{"compound": "orthorhombic CuIrHf", "space_group": "Cmcm", "system": "-1.6% biaxial strain in the (010) plane", "method": "r²SCAN", "remark": "without LO-TO splitting", "highest-frequency Γ mode without LO–TO splitting [cm⁻¹]": 250}
{"compound": "orthorhombic Al2GaPAs2", "space_group": "Immm", "method": "HSE", "remark": "without LO-TO splitting", "highest-frequency Γ mode without LO–TO splitting [cm⁻¹]": 287}
{"compound": "tetragonal Co2NbB2", "space_group": "I4/mmm", "method": "PET-OMat-S (machine-learned potential)", "remark": "without LO-TO splitting", "highest-frequency Γ mode without LO–TO splitting [cm⁻¹]": 598}
{"compound": "tetragonal AgMoZr2", "space_group": "P4/mmm", "method": "r²SCAN", "remark": "without LO-TO splitting", "highest-frequency Γ mode without LO–TO splitting [cm⁻¹]": 216}
{"compound": "trigonal Sc6O", "space_group": "P-31m", "method": "SevenNet-l3i5 (machine-learned potential)", "remark": "without LO-TO splitting", "highest-frequency Γ mode without LO–TO splitting [cm⁻¹]": 443}
{"compound": "vacancy-ordered double perovskite Rb2TeBr6", "space_group": "Fm-3m", "method": "GGA-PBEsol", "remark": "without LO-TO splitting", "highest-frequency Γ mode without LO–TO splitting [cm⁻¹]": 198}
{"compound": "orthorhombic PbLi2S3", "space_group": "Imm2", "method": "PET-MAD-S 1.6 (machine-learned potential)", "remark": "without LO-TO splitting", "highest-frequency Γ mode without LO–TO splitting [cm⁻¹]": 384}
{"compound": "InGa2AlP4", "space_group": "I-4", "method": "GGA-PBEsol", "remark": "without LO-TO splitting", "highest-frequency Γ mode without LO–TO splitting [cm⁻¹]": 419}
{"compound": "trigonal Bi2ScLi3", "space_group": "P-3m1", "method": "r²SCAN", "remark": "without LO-TO splitting", "highest-frequency Γ mode without LO–TO splitting [cm⁻¹]": 386}
{"compound": "orthorhombic Ga2NP", "space_group": "Pmn2_1", "method": "GGA-PBEsol", "remark": "without LO-TO splitting", "highest-frequency Γ mode without LO–TO splitting [cm⁻¹]": 566}
{"compound": "cubic Al2RuZr", "space_group": "F-43m", "method": "PET-MAD-S 1.6 (machine-learned potential)", "remark": "without LO-TO splitting", "highest-frequency Γ mode without LO–TO splitting [cm⁻¹]": 330}
{"compound": "Pb3Be2S5", "space_group": "R-3m", "method": "GGA-PBEsol", "remark": "without LO-TO splitting", "highest-frequency Γ mode without LO–TO splitting [cm⁻¹]": 360}
{"compound": "hexagonal LiIrNb", "space_group": "P-62m", "method": "PET-OMat-S (machine-learned potential)", "remark": "without LO-TO splitting", "highest-frequency Γ mode without LO–TO splitting [cm⁻¹]": 498}
{"compound": "orthorhombic BaAsF", "space_group": "Cmcm", "method": "HSEsol+SOC", "remark": "without LO-TO splitting", "highest-frequency Γ mode without LO–TO splitting [cm⁻¹]": 252}
{"compound": "Au3GaBi2", "space_group": "I4/mmm", "method": "SevenNet-0 (machine-learned potential)", "remark": "without LO-TO splitting", "highest-frequency Γ mode without LO–TO splitting [cm⁻¹]": 210}
{"compound": "rhombohedral InCdAsS", "space_group": "R3m", "method": "AM05", "remark": "without LO-TO splitting", "highest-frequency Γ mode without LO–TO splitting [cm⁻¹]": 266}
{"compound": "rhombohedral SnTiZn2O6", "space_group": "R3", "method": "r²SCAN", "remark": "without LO-TO splitting", "highest-frequency Γ mode without LO–TO splitting [cm⁻¹]": 735}
{"compound": "cubic Cu2LiSi", "space_group": "Fm-3m", "system": "at 5 GPa", "method": "PET-OMAD-S (machine-learned potential)", "remark": "without LO-TO splitting", "highest-frequency Γ mode without LO–TO splitting [cm⁻¹]": 466}
{"compound": "rhombohedral ordered Sn0.375Si0.125Ge0.5", "space_group": "R3m", "method": "GGA-PBEsol", "remark": "without LO-TO splitting", "highest-frequency Γ mode without LO–TO splitting [cm⁻¹]": 359}
{"compound": "monoclinic MoWSnS6", "space_group": "Cm", "method": "rVV10", "remark": "without LO-TO splitting", "highest-frequency Γ mode without LO–TO splitting [cm⁻¹]": 398}
{"compound": "tetragonal IrZn3", "space_group": "I4/mmm", "method": "HSE", "remark": "without LO-TO splitting", "highest-frequency Γ mode without LO–TO splitting [cm⁻¹]": 205}
{"compound": "orthorhombic ordered Si0.5Ge0.5O2", "space_group": "Pnc2", "method": "r²SCAN+D3(BJ)-ATM", "remark": "without LO-TO splitting", "highest-frequency Γ mode without LO–TO splitting [cm⁻¹]": 884}
{"compound": "trigonal VTiZrS6", "space_group": "P3m1", "method": "r²SCAN+D3(BJ)", "remark": "without LO-TO splitting", "highest-frequency Γ mode without LO–TO splitting [cm⁻¹]": 391}
{"compound": "cubic Sc6Mg2O", "space_group": "Fm-3m", "method": "HSEsol", "remark": "without LO-TO splitting", "highest-frequency Γ mode without LO–TO splitting [cm⁻¹]": 374}